Compound	Functional	E(step foot) − E(terrace) [eV]
lone Ag adatom at a square-microfaceted A step on Al(111)	r2SCAN+rVV10	-0.779